Calculated properties

1. ScSi in I41/amd: DFT (r2SCAN) magnetization M 0.00 μ_B/atom
2. Rb₃Sc₈S₁₂ in P2/m: r2SCAN+rVV10 magnetization M 0.00 μ_B/atom
3. Sc2ZrTlP2Se2 in R-3m: DFT (r2SCAN) magnetization M 0.00 μ_B/atom
4. Ir₂AgSn in Fm3̄m: DFT (r2SCAN) magnetization M 0.00 μ_B/atom
5. NaNb₄In in P4/nmm: r2SCAN+rVV10 magnetization M 0.00 μ_B/atom
6. TcFe₂Co in Fm3̄m: DFT (r2SCAN) (remark: the magnetic order is undecided) magnetization M 0.00 μ_B/atom
7. GdCuHg2Cd12S16 in I-42m: r2SCANh magnetization M 0.22 μ_B/atom
8. La6MoSb2 in P-62m: DFT (r2SCAN) magnetization M 0.31 μ_B/atom
9. Cs₅C₆ in C222₁: r2SCAN+rVV10 magnetization M 0.00 μ_B/atom
10. As₄S₃ in P2₁3: r2SCAN+rVV10 magnetization M 0.00 μ_B/atom
11. Bi₄W₂TeO₁₅ in C2/c: r2SCANh magnetization M 0.00 μ_B/atom
12. Zn(NH2)F in Pmm2: r2SCAN+rVV10 magnetization M 0.00 μ_B/atom